Simulation summary

Compound & Symmetry & Case & Theory & Remark & Defect formation energy [eV] \\
\hline
Cd2ZnSe2Te & Cm & neutral Se vacancy (next to 1 Cd and 3 Zn), 36-atom cell, from the pure elements & r2SCAN+rVV10 & doubtful: it includes the strain energy of another functional's geometry & 3.14 \\
In$_{3}$GaSe$_{3}$S & P3m1, #156 & neutral missing In atom (site 1 of 3), 32-atom supercell, referenced to the pure elements & PBE+D3(BJ) & - & 2.46 \\
WMo$_{3}$Te$_{8}$ & P$\bar{6}$m2, #187 & neutral W-on-Mo antisite defect (site 2 of 2), 36-atom supercell, referenced to the pure elements & DFT (r2SCAN) & doubtful: it includes the strain energy of another functional's geometry & 0.65 \\
Zn3SeTe2 & I-4m2 & neutral Te vacancy, 30-atom cell, from the pure elements & DFT-PBEsol & - & 2.92 \\
layered hexagonal aluminum nitride & P6$_{3}$/mmc, #194 & neutral interstitial Li atom, supercell size: 32 atoms, chemical potential limit: N-rich & PW91 & doubtful: it includes the strain energy of another functional's geometry & 4.45 \\
InFe3O6 & R3 & neutral Fe-on-In antisite, 40-atom cell, from the pure elements & DFT-PBEsol & - & 0.76 \\
TiNiAl$_{4}$ & Amm2, #38 & neutral interstitial C atom, 36-atom supercell, referenced to the pure elements & DFT (LDA) & doubtful: it includes the strain energy of another functional's geometry & 0.36 \\
Ge$_{2}$SiN$_{4}$ & I$\bar{4}$2d, #122 & neutral missing Ge atom, 28-atom supercell, referenced to the pure elements & DFT-PBEsol & - & 8.46 \\
2H-WSe2 & P63/mmc & neutral W vacancy, under +2.4% of biaxial strain in the (0001) plane, 24-atom cell, Se-rich & PBE+D3(BJ) & - & 3.14 \\
Ga$_{4}$B$_{2}$P$_{5}$Sb & P3m1, #156 & neutral missing Ga atom (site 1 of 4), 36-atom supercell, referenced to the pure elements & rev-vdW-DF2 & doubtful: it includes the strain energy of another functional's geometry & 1.72 \\
ScGa2Al3N6 & C2/m & neutral Sc-on-Ga antisite, 36-atom cell, from the pure elements & r2SCAN+SOC & doubtful: it includes the strain energy of another functional's geometry & -3.86 \\
Sc3InN4 & I4/mmm & neutral N vacancy (next to 2 In and 4 Sc), 32-atom cell, from the pure elements & DFT (LDA) & doubtful: it includes the strain energy of another functional's geometry & 2.54 \\